Computed values

According to optB88-vdW, B1 Nb1 Se1 [R3̄m, #166] has a N(E) within ~0.2 eV of E_F of 0.233 states/eV per atom. According to LDA (VWN), Zn2Sb [P63/mmc] has a N(E) within ~0.2 eV of E_F of 0.357 states/eV per atom. According to optB88-vdW, In2 Ir1 [Fm3̄m, #225] has a N(E) within ~0.2 eV of E_F of 0.507 states/eV per atom, a mean Fermi speed of 8.078 10⁵ m/s, an arithmetic mean of the Voigt and Reuss shear moduli of 26.91 GPa, a polycrystalline Young's modulus (Hill) of 74.36 GPa, a single-crystal elastic constant C11 of 140.3 GPa and a single-crystal elastic constant C12 of 86.82 GPa. According to WC, Ag3 Ca1 Zn2 [Cmmm, #65] has a N(E) within ~0.2 eV of E_F of 0.441 states/eV per atom. According to HSE06 hybrid DFT, Al3 Ru4 Si1 [Pmmm, #47] has a N(E) within ~0.2 eV of E_F of 0.482 states/eV per atom, an arithmetic mean of the Voigt and Reuss shear moduli of 133.5 GPa, a polycrystalline Young's modulus (Hill) of 338.2 GPa, a VRH Poisson's ratio of 0.267, a longitudinal sound velocity v_l (polycrystalline) of 7.112 km s⁻¹ and an aggregate shear-wave velocity V_S of 4.010 km s⁻¹. At the DFT-LDA level, Ni1 Pd1 Sn1 [I4/mmm, #139] shows a N(E) within ~0.2 eV of E_F of 0.671 states/eV per atom. At the rSCAN level, Co1 Si1 Ti1 [P6̄2m, #189] (-1.2% uniaxial strain parallel to [112̄0]) shows a N(E) within ~0.2 eV of E_F of 0.636 states/eV per atom. At the WC level, Hf1 Mo3 Nb2 [Amm2, #38] (in the TiNb₂Mo₃ lattice) shows a N(E) within ~0.2 eV of E_F of 0.876 states/eV per atom. At the r2SCAN+SOC level, Cu4 In1 Mg1 [F4̄3m, #216] shows a N(E) within ~0.2 eV of E_F of 0.429 states/eV per atom. According to r2SCAN meta-GGA, Ti3Ga [Pm-3m] has a N(E) within ~0.2 eV of E_F of 0.944 states/eV per atom, an orientationally averaged unscreened plasma frequency of 3.474 eV and a ρ × λ (directional average) of 12.17 10⁻¹⁶ Ω m². At the rev-vdW-DF2 level, Nb2 Se1 [P4/nmm, #129] shows a N(E) within ~0.2 eV of E_F of 0.627 states/eV per atom, an arithmetic mean of the Voigt and Reuss shear moduli of 43.96 GPa, a polycrystalline Young's modulus (Hill) of 111.4 GPa, a single-crystal elastic constant C11 of 232.5 GPa, a single-crystal elastic constant C12 of 100.3 GPa and a single-crystal elastic constant C13 of 30.20 GPa. According to DFT (PBEsol), Eu4STe3 [C2/m] (remark: doubtful) has a N(E) within ~0.2 eV of E_F of 1.667 states/eV per atom. At the r2SCAN meta-GGA level, Fe1 Nb2 [P3̄m1, #164] (2.5 GPa) shows a N(E) within ~0.2 eV of E_F of 0.505 states/eV per atom. According to rMS-RPBEl, RhPt3 [Pmmm] has a N(E) within ~0.2 eV of E_F of 1.796 states/eV per atom and a mean Fermi speed of 3.235 10⁵ m/s. According to OFR2, Fe1 Ti2 [Cmcm, #63] has a N(E) within ~0.2 eV of E_F of 0.728 states/eV per atom. According to HSE06 hybrid DFT, Fe1 Nb2 V3 [R3̄m, #166] ((0001) in-plane biaxial strain of +1.5%) (remark: doubtful: the k-mesh, or the interpolation on it, may be too coarse) has a N(E) within ~0.2 eV of E_F of 0.445 states/eV per atom. According to DFT (PBEsol), omega-Ti (remark: doubtful: the average over energy may be far from the value at the Fermi level itself, and can even change the other way) has a N(E) within ~0.2 eV of E_F of 0.992 states/eV per atom. At the HSE06 hybrid DFT level, Au1 Ta1 [P4/nmm, #129] shows a N(E) within ~0.2 eV of E_F of 0.582 states/eV per atom and a mean Fermi speed of 5.537 10⁵ m/s. At the HSE06 hybrid DFT level, Ca1 La2 Zn1 [P4/mmm, #123] ((100) in-plane biaxial strain of -0.8%) shows a N(E) within ~0.2 eV of E_F of 0.655 states/eV per atom, a mean Fermi speed of 3.248 10⁵ m/s, an E_strained − E_unstrained of 0.618 meV/atom and a mean biaxial stress (tension positive) of -0.414 GPa. According to r2SCAN meta-GGA, Ag1 Al4 [R3̄m, #166] has a N(E) within ~0.2 eV of E_F of 0.291 states/eV per atom. At the rMS-RPBEl level, C2 Ge2 Pb3 Sn1 [Pmm2, #25] (+1.6% biaxial strain in (001), no Poisson relaxation) shows a N(E) within ~0.2 eV of E_F of 0.281 states/eV per atom. At the TM level, Au1 Cu4 Sb1 [F4̄3m, #216] shows a N(E) within ~0.2 eV of E_F of 0.220 states/eV per atom. According to optPBE-vdW, C2 Nb1 Si1 W2 [Amm2, #38] has a N(E) within ~0.2 eV of E_F of 0.434 states/eV per atom. According to DFT (PBEsol), Ag1 Ge2 Li1 Sr1 [I4̄m2, #119] has a N(E) within ~0.2 eV of E_F of 0.335 states/eV per atom, an arithmetic mean of the Voigt and Reuss shear moduli of 36.96 GPa, a polycrystalline Young's modulus (Hill) of 91.01 GPa, a single-crystal elastic constant C11 of 103.0 GPa, a single-crystal elastic constant C12 of 22.39 GPa and a single-crystal elastic constant C13 of 39.51 GPa. According to DFT-LDA, VAl [Cmmm] has a N(E) within ~0.2 eV of E_F of 0.664 states/eV per atom and a mean Fermi speed of 3.631 10⁵ m/s. According to r2SCAN meta-GGA, NiCu2 [I4/mmm] (-0.8% uniaxial strain along [110]) has a N(E) within ~0.2 eV of E_F of 0.595 states/eV per atom, a mean Fermi speed of 4.988 10⁵ m/s, an E_strained − E_unstrained of 0.172 meV/atom and a uniaxial tensile stress (negative in compression) of -0.728 GPa. According to DFT (PBEsol), FeOsRhGe [F-43m] has a N(E) within ~0.2 eV of E_F of 0.823 states/eV per atom, a mean Fermi speed of 2.533 10⁵ m/s, a degree of spin polarisation around E_F of -50.61 %, an arithmetic mean of the Voigt and Reuss shear moduli of 81.57 GPa, a polycrystalline Young's modulus (Hill) of 220.8 GPa and a single-crystal elastic constant C11 of 319.9 GPa. At the DFT-LDA level, Ge1 Si1 [P6₃/mmc, #194] shows a N(E) within ~0.2 eV of E_F of 0.369 states/eV per atom and a mean Fermi speed of 11.09 10⁵ m/s. According to AM05, Ba2 Hf1 Rh2 Sb4 Ti1 [C222, #21] has a N(E) within ~0.2 eV of E_F of 0.490 states/eV per atom. At the DFT-LDA level, S1 Se5 Ti1 Zr2 [Cm, #8] (0.5 GPa) shows a N(E) within ~0.2 eV of E_F of 0.188 states/eV per atom. At the DFT (PBEsol) level, P2 Sc1 Y2 Zr1 [Immm, #71] (+1.6% biaxial strain in (001), no Poisson relaxation) shows a N(E) within ~0.2 eV of E_F of 1.120 states/eV per atom, an E_strained − E_unstrained of 7.134 meV/atom and a mean biaxial stress (tension positive) of 3.341 GPa. According to rVV10, As1 C1 Ta2 [R3m, #160] has a N(E) within ~0.2 eV of E_F of 0.475 states/eV per atom and a mean Fermi speed of 5.440 10⁵ m/s.